1. one Sc atom on free-standing monolayer 1H-WS2 with two S vacancies, one in each face and as close as they can be: HSE06+rVV10 on r²SCAN+rVV10 geometries (remark: the same calculation in r2SCAN+rVV10 missed its lab check) depth of the deepest binding site below the free-atom energy (positive if bound) 4.34 eV, saddle-point energy for passing through, measured from the free-atom limit 0.56 eV, energy of the lowest-energy site referenced to the adatom on the pristine sheet -2.91 eV, relative energy of the pass-through transition state (zero: adatom on pristine sheet) 1.99 eV